Formula & Symmetry & System & Method & Remark & Result \\
\hline
calcium silicide (Ca$_{5}$Si$_{3}$) & I4/mcm, no. 140 & - & r²SCAN & - & mean E$_{vac}$ for a set of vacancies 1.34 eV \\
ordered Ba$_{0.5}$Sr$_{0.5}$O & R$\bar{3}$m, no. 166 & - & r2SCANh & - & E$_{form}$ -2.84 eV/atom \\
Gd3RuO7 & Cmcm & - & r2SCAN+rVV10 & - & shear modulus 82 GPa; elastic modulus 208 GPa \\
hafnium aluminum carbide (HfAl$_{4}$C$_{4}$) & P$\bar{3}$m1, no. 164 & - & LDA & - & magnetic moment per atom 0.00 μB/atom \\
titanium beryllium telluride (Ti$_{6}$BeTe$_{2}$) & P$\bar{6}$2m, no. 189 & - & r²SCAN & - & elongation of the Wulff polyhedron 1.3; flatness of the Wulff construction 1; fraction of the Wulff shape covered by the predominant {hkl} family 49.2 %; weighted surface energy of the Wulff shape 1.47 J/m2; energy of formation for a particle 5 nanometres in size -0.258 eV/atom; sphericity of the equilibrium crystal shape 0.94 \\
thallium holmium telluride (TlHo$_{3}$Te$_{2}$) & Immm, no. 71 & (103) surface & RPBE & on (103), next to Ho and Tl & dissociative adsorption barrier of gas-phase H$_{2}$ (RPBE) 0.60 eV; ΔE‡(H$_{2}$* dissociation, RPBE) 0.71 eV; RPBE transition-state energy for H$_{2}$ dissociation 0.60 eV; RPBE dissociative adsorption energy of H$_{2}$ (adjacent fragments) 0.25 eV \\
erbium copper germanide (Er$_{3}$CuGe$_{3}$) & C2/m, no. 12 & (20$\bar{1}$) surface & r²SCAN & - & work function 2.89 eV \\
Sr2Cu3Sn5 & Ibam & (130) surface & r²SCAN & - & E$_{surf}$ 0.64 J/m2 \\
YAl & Cmcm & - & PBEsol & - & shear modulus 36 GPa; elastic modulus 90 GPa \\
hafnium manganese silicide (Hf$_{2}$Mn$_{3}$Si) & P6$_{3}$/mmc, no. 194 & - & r²SCAN & - & K$_{0}$ 113 GPa \\
ThHf2Co9 & R-3m & - & r²SCAN & - & density 11.22 g/cm3; decomposition energy ΔE$_{d}$ (compound minus competing phases) 35 meV atom⁻¹; cohesive energy (E$_{coh}$) 5.26 eV/atom; electronic DOS g(E$_{F}$) 1.05 per eV per atom \\
Cu2GeTeS2 & Cc & (001) surface & r²SCAN & may be polar & E$_{surf}$ 0.39 J/m2 \\
bismutocolumbite (bismuth orthoniobate) & - & interstitial carbon & r2SCAN, against HSE06's band edges & - & donor energy level below the bottom of the conduction band 1.11 eV; acceptor level position above E$_{v}$ 3.24 eV \\
PbNd2Si2S8 & Cc & - & r²SCAN & - & energy separation to the next conduction band at the CBM 0.26 eV; smallest energy separation to the next band among states near the valence band maximum 0.09 eV; hole effective mass in the lightest direction 1.13 m_0; hole effective mass in the heaviest direction 6.09 m_0; absolute VBM offset between spin channels 0.00 eV; energy separation to the next band at the valence band maximum 0.26 eV \\
Pt-Be compound Pt$_{3}$Be$_{2}$ & P$\bar{3}$m1, no. 164 & (10$\bar{1}$1) surface & r²SCAN & - & work function 5.18 eV \\
strontium palladium silicide (SrPdSi) & P2$_{1}$3, no. 198 & (201) surface & r²SCAN & - & E$_{surf}$ 1.06 J/m2 \\